First-principles data

When an Ir_Ti center in rutile titania (P42/mnm) (charge +1, spin 1, about D2h symmetry, nucleus: O with 3 Ti at 1.94 to 1.98 Å, 3.56 Å from the atom with the most spin, mean of 4 alike) is calculated with PBEsol on HSE06 geometries, the isotropic ¹⁷O hyperfine coupling a is -0.98 MHz, the axial ¹⁷O hyperfine coupling b (A∥ = a + 2b) is -0.43 MHz, the quadrupole coupling eQVzz/h of ¹⁷O is 1.10 MHz and the net spin on the atom (in its Voronoi cell) is 0.010 electrons.

When the intermediate in the aqueous cleavage of the Si-O bond of Si(OSiH3)2(O⁻)-OSiH3 (a cluster model of SiO2 in an alkali) by OH⁻ (3 further explicit waters, etchant at 1 mol/L, associative path; at this point: adduct) is calculated with ωB97M-V/SMD//B3LYP-D4 (remark: continuum solvation is poor at so high a charge), the Si-O Wiberg bond order (bond to the leaving group) is 0.46, the intrinsic atomic orbital charge on the central Si is 1.80 e and the intrinsic atomic orbital charge on the leaving O is -1.01 e.

When a C atom (in CH3; bonded to 3 H, and to 3 W of the surface) of the adsorbed product of the step NMe2* → NMe* + CH3* (earlier: NMe2 is adsorbed alone) on bare W(110) (coverage 0.88 per nm²) is calculated with RPBE ΔSCF on r2SCAN+rVV10 geometries (remark: its lab check passed, but had no case like this; the product may have lower forms), the core-level C 1s binding energy (from the Fermi level, calibrated to one measured line) is 284.53 eV.

We ran r2SCAN+rVV10 on I-covered TiN(100) at a coverage of 11.2 I atoms/nm², starting from the clean surface (0.71 nm² supercell) (remark: a rebuilt layer, which a real surface needn't reach) and found that its number of broken back bonds in the cell is 5.

We ran r2SCAN with HSE06 band edges on interstitial Pd in hexagonal La2O3 (P-3m1) (remark: a further charge may be stable; a lower state may be missing) and found that its lowest stable charge is -2 e.

We ran PBEsol on HSE06 geometries on W on Al's site in wurtzite AlN (P63mc) (charge -1, spin 2, about Cs symmetry, nucleus: Al with 4 N at 1.85 to 1.90 Å, 3.17 Å from the atom with the most spin, mean of 2 alike) (remark: sensitive to the k-mesh; the sign means little, as η is near 1) and found that its quadrupole coupling eQVzz/h of ²⁷Al is 3.13 MHz.

We ran r2SCAN+rVV10 on the etch step (*NH)2(*O)SiF + HCl(g) → (*NH)(*O)SiClF + *NH2 (HCl breaking the Si-N back bond) on a-Si2N2O (1.7 NH2 nm⁻², 3.4 OH nm⁻², 3.4 NH nm⁻²) (on the Si atom starting with Si–F (1.59 Å), Si–O (1.64 Å) and Si–N (1.69, 1.71 Å) bonds, rupture of the 1.71 Å bond, 1.18 nm² per cell) (remark: its edge-sharing tetrahedra may be unusually reactive; one patch of a glass that a learned potential made; one site of one small amorphous model; the surface is metastable, as it has a lower form) and found that its zero-point correction to the reaction energy (from the separated reactants to the product) is 0.14 eV.

When ZrO2 + 6.25 at.% La + 6.25 at.% Nb (cation basis), orthorhombic Pbca, antipolar (in-plane lattice fixed to the polar phase's (001) plane at +2% biaxial strain, most stable orientation of this phase, one Zr28La2Nb2O64 special quasirandom structure) is calculated with r2SCAN+rVV10 (remark: not checked against measurements), the computed band gap (counting any defect levels) is 3.4 eV.

When an O atom (bonded to 2 In and 1 Ga; 3.77 Å from the defect) at an O vacancy with one H 2.6 Å away (charge -1; as H on metal; the missing O was bonded to 2 In and 2 Zn; the metals nearest to the vacant site are In at 1.6 Å, In at 1.9 Å, Zn at 2.6 Å, Zn at 2.7 Å and Zn at 2.9 Å) in amorphous In-Ga-Zn-O (In:Ga:Zn = 5:1:6) is calculated with r2SCAN meta-GGA (remark: such values missed their lab check; a learned potential made the glass; it may ionize in a larger cell; metals trap two of the electrons, and in HSE06 such forms are almost never as stable as charge +1), the quadrupole coupling C_Q of ¹⁷O is -5.53 MHz and the field-gradient asymmetry η is 0.86.

We ran rev-vdW-DF2 on substitutional As on the Ta site 3.7 Å below the N-terminated ε-TaN(10-11) surface (remark: metastable, as a structure with a displaced host atom lies lower) and found that its height of As above the clean surface's top atoms is -3.65 Å, its displacement of As from the lattice site is 0.28 Å, its distance from As to the nearest N is 2.08 Å, its distance from As to the nearest Ta is 2.81 Å, its Bader charge of As is 0.89 e and its largest displacement of a host atom is 0.26 Å.

When the reaction Ir(C2H4)2(acac)* → Ir(C2H4)(acac)* + C2H4* on Ir(211) precovered with 4.4 Al per nm² (1.82 nm² cell, acac: acetylacetonate) is calculated with rev-vdW-DF2 (remark: this method missed its lab check on clean surfaces' barriers; an adsorbed state may be short-lived; DFT didn't follow the whole path), the activation barrier from the adsorbed reactant is 0.65 eV.

We ran HISS on H_i near the Al2O3/GaAs(001) interface with As termination (2.4 Å into the GaAs from interface 2, the lower As-terminated (001) face of GaAs against Al2O3, bonded to 1 As at charge +1, bonded to 1 Ga at charge -1) (remark: one site in one model; a metastable level in HSE06; its depth differs with its charge; the same calculation in HSE06 missed its lab check) and found that its transition level above valence band of GaAs (0/-1) is 0.15 eV.

We ran HSE06 hybrid DFT on the Mg_Zr-Nb_Zr complex in m-zirconium dioxide (most stable geometry for each charge state) (remark: the pair may not be bound; the supercell may bias an open shell's anisotropy; not checked against measurements) and found that its slope of the formation energy with tensile biaxial strain in the (001) plane (charge -3, Fermi level at the valence band top) is -134 meV/% and its slope of the formation energy with tensile strain under uniaxial stress along [100] (charge -3, Fermi level at the valence band top) is -120 meV/%.

When a surface Zn atom (bonded to 5 O; 1.2 Å below the adsorbate-free surface's top heavy atom; one of 2 alike) beside the adsorbed product of the step O-H* + O-InMe2* → (O)2InMe* + CH4 (earlier: InMe3 binds at O-H and loses Me as CH4) on (0001) face of wurtzite-structure ZnO after hydroxylation, carrying 5.6 OH bridges per nm² (surface coverage 0.92 nm⁻²) is calculated with r2SCAN ΔSCF on r2SCAN+rVV10 geometries (remark: its lab check passed, but had no case like this; the slab has an unscreened polarization field; the slab's own field lowers the top's lines by roughly 0.2 eV against the substrate's; its calibration, in a metal, may not carry over; the product may have lower forms), the core-level Zn 2p3/2 binding energy (from the vacuum level of the adsorbate-free surface, calibrated to one measured line) is 1023.94 eV.

We ran HSE06 hybrid DFT on a Zn_Ga center in corundum-type gallium(III) oxide (+1 charge state with 2 unpaired e⁻) and found that its distance from Zn to O (the 5th nearest O) is 2.08 Å, its stretching force constant between Zn and O (the 5th nearest O) is 2.6 eV/Å², its distance from Zn to O (the 6th nearest O) is 2.32 Å and its stretching force constant between Zn and O (the 6th nearest O) is -1.0 eV/Å².

When the gas-phase reaction AlF3 + PH3 → Al(PH2)F2 + HF is calculated with transition-state theory with Eckart tunneling on r2SCAN-D4//ωB97X-D3(BJ) (remark: the same calculation in ωB97M-V missed its lab check on rates), the log10 of the rate constant in cm³ molecule⁻¹ s⁻¹ (100 °C, high-pressure limit) is -25.9, the log10 of the rate constant in cm³ molecule⁻¹ s⁻¹ (200 °C, high-pressure limit) is -22.3, the log10 of the rate constant in cm³ molecule⁻¹ s⁻¹ (300 °C, high-pressure limit) is -20.1 and the log10 of the rate constant in cm³ molecule⁻¹ s⁻¹ (400 °C, high-pressure limit) is -18.8.

We ran TASK on r2SCAN geometries on Si-doped BP (F-43m, 6.25% of B sites substituted, 2.7×10²¹ cm⁻³) (without spin-orbit coupling, periodic arrangement of neutral dopant atoms, undoped bulk r2SCAN cell dimensions) (remark: the same calculation in HSE06 missed its lab check) and found that its computed change in the band gap on doping (between the host-like band edges) is -0.128 eV.

When the reaction Al(CH3CH(CH2)CH3)3* → Al(CH3CH(CH2)CH3)2* + CH3CH(CH2)CH3* on Al-terminated RuAl(100) precovered with 1.9 acac per nm² (1.61 nm² cell, acac: acetylacetonate) is calculated with optB88-vdW//rev-vdW-DF2 (remark: the same calculation in rev-vdW-DF2 missed its lab check on clean surfaces' barriers; the barrier may be too high, as the path starts above the reactants' lowest state; the clean surface was searched harder than the layer; only an estimate, as no saddle converged; it binds differently on the clean surface), the energy of the transition state less that on the clean surface, both relative to the gas is -0.03 eV.

We ran transition-state theory with Eckart tunneling on PW6B95-D3(BJ)//ωB97X-D3(BJ) on the gas-phase reaction Ti(CH3O)2I2 + CH3OH → Ti(CH3O)3I + HI (remark: the same calculation in ωB97M-V missed its lab check on rates) and found that its log10 of the rate constant in cm³ molecule⁻¹ s⁻¹ (100 °C, high-pressure limit) is -15.4, its log10 of the rate constant in cm³ molecule⁻¹ s⁻¹ (200 °C, high-pressure limit) is -15.3, its log10 of the rate constant in cm³ molecule⁻¹ s⁻¹ (300 °C, high-pressure limit) is -15.2 and its log10 of the rate constant in cm³ molecule⁻¹ s⁻¹ (400 °C, high-pressure limit) is -15.1.

We ran HSE06 hybrid DFT on the Al_Ti-F_O complex in antiferrodistortive STO (charge +1, spin 1/2, on the O site with 4 Sr and 2 Ti at a mean 2.49 Å, about C1 symmetry, nucleus: Sr with 11 O at 2.68 to 2.82 Å and 1 F at 2.94 Å, 2.72 Å from the atom with the most spin) (remark: some of the distortion may be the host's own) and found that its net spin on the atom (in its Voronoi cell) is -0.005 electrons, its net s spin on the atom (in its PAW sphere) is -0.003 electrons and its net d spin on the atom (in its PAW sphere) is -0.003 electrons.

We ran LC-ωPBE-D3(BJ)/SMD//B3LYP-D4 on the aqueous cleavage of the Ge-Ge bond of GeH(GeH3)(OH)-GeH3 (a cluster model of germanium) by F⁻ with NH4⁺ (3 further explicit waters, etchant at 1 mol/L, its parts already together, direct path with no adduct) (remark: this method missed its lab check) and found that its Gibbs energy of the reactant complex relative to the separated reactants (25 °C) is 20.6 kJ/mol, its Gibbs energy of the first transition state relative to the separated reactants (Ge-F forms and Ge-Ge breaks, 25 °C) is 126.8 kJ/mol, its Gibbs energy of the first intermediate relative to the separated reactants (with the bond broken and a new group on the center, 25 °C) is 129.5 kJ/mol, its Gibbs energy of the second intermediate relative to the separated reactants (with the bond broken and a new group on the center, 25 °C) is 134.1 kJ/mol, its Gibbs energy of the third transition state relative to the separated reactants (H transfer, 25 °C) is 135.7 kJ/mol and its Gibbs energy of the product complex relative to the separated reactants (25 °C) is 37.4 kJ/mol.

When a Si dangling bond (backed by three Si, a centre of the Pb family) near the interface of SiO2 on strained Si0.75Ge0.25(110), lattice-matched in-plane to Si (0.7 Å into the Si0.75Ge0.25 from interface 2, total charge 0, reaction: Si• + H2O → Si-OH + H) is calculated with r2SCAN meta-GGA (remark: one path at one site in one model; the bonds that change differ from those named; the released atom ends up bonded, not free; the products have a lower arrangement; only H's modes are counted; not checked against measurements), the zero-point correction to the forward barrier (with hydrogen) is -0.211 eV, the zero-point correction to the forward barrier (with deuterium) is -0.149 eV, the zero-point correction to the reverse barrier (with hydrogen) is -0.072 eV, the zero-point correction to the reverse barrier (with deuterium) is -0.051 eV, the zero-point correction to the reaction energy (with hydrogen) is -0.139 eV and the zero-point correction to the reaction energy (with deuterium) is -0.098 eV.

When an O atom (bonded to 1 Ga and 2 Zn; 2.73 Å from the defect) at an O vacancy holding one H (charge -1; as H on metal; the missing O was bonded to 1 Ga and 3 Zn; nearest metals Zn at 1.8 Å, Zn at 1.9 Å, Ga at 2.3 Å, Zn at 2.4 Å and Zn at 3.3 Å) in non-crystalline Ga-Zn oxide of metal composition Ga:Zn = 1:2 is calculated with r2SCAN meta-GGA (remark: such values missed their lab check; a learned potential made the glass; metals trap two of the electrons, and in HSE06 such forms are almost never as stable as charge +1; includes a lasting rearrangement of the glass), the quadrupole coupling C_Q of ¹⁷O is 4.86 MHz and the field-gradient asymmetry η is 0.68.

We ran r2SCAN+rVV10 on a gain peak (mostly the C-C stretch of CH bonded to two C and Ru) in the infrared difference spectrum (after less before, reacting groups only, field normal to the surface, 20 cm-1 line width) of the step Si-H* + Ru(EtCp)(dmpd) → Si-Ru(EtCp)* + Hdmpd (dmpd = 2,4-dimethylpentadienyl) on H-terminated Si(100)-(2×1) (one H per dimer atom) (1.2 nm² surface cell) (remark: not checked against measurements; the product may have lower forms) and found that its infrared intensity gained (per cell, as that of one line of the same height) is 1.3 km/mol.

When (Ca, Nb) co-doped layered hexagonal GaN with 33.3% Ca and 16.7% Nb on the cation sites, layers held flat (zero stress, one Ga24Ca16Nb8N48 special quasirandom structure (SQS)) is calculated with r2SCAN+rVV10, the mean Bader charge of Ga is 1.61 e, the mean Bader charge of Nb is 2.36 e, the mean Bader charge of Ca is 1.44 e and the mean Bader charge of N is -1.68 e.

When an ordered monolayer of the thiol C10H5F17S (R-SH → RS* + H*, R = 1H,1H,2H,2H-perfluorodecyl, H* on a surface anion) on unpassivated (110) face of rutile-structured SnO2 (coverage 3.11 molecules nm⁻², 2 per surface cell) is calculated with rev-vdW-DF2 (remark: sensitive to the slab's thickness), the number of gauche bonds in the tails is 0 per cell, the mean number of bonds to the surface is 1 per molecule and the mean bond length from the molecule's S to the surface's Sn is 2.51 Å.

We ran PBEsol on HSE06 geometries on Zr on Al's site next to interstitial H in alpha-Al2O3 (R-3c) (charge +1, spin 1/2, about C1 symmetry, nucleus: Zr with 1 H at 1.93 Å and 6 O at 1.99 to 2.14 Å, part of the defect, 1.93 Å from the atom with the most spin) (remark: this charge is never the stable one) and found that its quadrupole coupling eQVzz/h of ⁹¹Zr is -3.41 MHz and its net spin on the atom (in its Voronoi cell) is 0.124 electrons.

When polar Pca2₁ HfO2 with cation-site fractions of 3.12% Sr and 6.25% Nb (unstressed, a single quasi-random Hf29Nb2SrO64 supercell, uniform P reversal in which polar and spacer layers trade places) is calculated with r2SCAN meta-GGA (remark: not checked against measurements; another path to the same state is lower), the switching barrier is 51.7 meV per formula unit.

We ran r2SCAN meta-GGA on an O atom (bonded to 1 In and 3 Zn; to 1 In and 4 Zn without the defect; 3.40 Å from the defect) at an O vacancy with one H 3.7 Å away (charge -1; as H on metal; the missing O was bonded to 4 Zn; the metals nearest to the vacant site are Zn at 1.3 Å, Zn at 1.7 Å, Zn at 1.7 Å, Zn at 2.8 Å and In at 3.3 Å) in non-crystalline In-Zn oxide of metal composition In:Zn = 1:3 (remark: not checked against measurements; a learned potential made the glass; it may ionize in a larger cell; metals trap two of the electrons, and in HSE06 such forms are almost never as stable as charge +1; includes a lasting rearrangement of the glass; without the cell's charged background, about 0.2 eV higher per unit of positive charge; with the core hole its sign may differ) and found that its initial-state O 1s binding-energy shift (relative to its element's mean in the defect-free film) is -0.10 eV and its initial-state O 1s binding-energy shift (relative to the same atom without the defect) is -0.45 eV.

When monolayer MoS2 on a polar monolayer of α-In2Se3-type Al2Se3 (2×2 on √3×√3 cells, rotated by 30°, the polar layer strained to fit, the polar layer's dipole away from MoS2, which lies on its sixfold side) is calculated with rev-vdW-DF2 (remark: not checked against measurements; sensitive to the choice of valence shells), the interlayer binding energy is 16.81 meV/Å² and the interlayer spacing between the facing atomic planes is 3.380 Å.

We ran r2SCAN meta-GGA on the Zr_Hf-Cu_i complex in baddeleyite-type hafnia (most stable geometry for each charge state) (remark: not checked against measurements) and found that its transition level above valence band (+2/+1) is 1.71 eV, its pressure coefficient of the transition level's height above the valence band (+2/+1) is -6 meV/GPa and its pressure coefficient of the transition level's depth below the conduction band (+2/+1) is 12 meV/GPa.

When the ligand transfer F* + AlCl(CH3)2 → Cl* + AlF(CH3)2, which hands Cl to a top Si atom (originally bonded to 3 N and 1 F) on β-Si3N4(0001) with 6.0 F and 6.0 NH per nm² (1.50 nm² cell) is calculated with transition-state theory on ωB97M-V//r2SCAN+rVV10 (remark: r2SCAN+rVV10 missed its lab check on barriers; a higher saddle may lie on the way), the log10 of the rate of crossing the barrier in s⁻¹ (from the gas at 1 Torr, per free site, 150 °C) is -9.0, the log10 of the rate of crossing the barrier in s⁻¹ (from the gas at 1 Torr, per free site, 250 °C) is -7.4, the log10 of the rate of crossing the barrier in s⁻¹ (from the gas at 1 Torr, per free site, 350 °C) is -6.2, the log10 of the rate constant of crossing the barrier in s⁻¹ (from the adsorbed state, 150 °C) is -6.7, the log10 of the rate constant of crossing the barrier in s⁻¹ (from the adsorbed state, 250 °C) is -3.1 and the log10 of the rate constant of crossing the barrier in s⁻¹ (from the adsorbed state, 350 °C) is -0.7.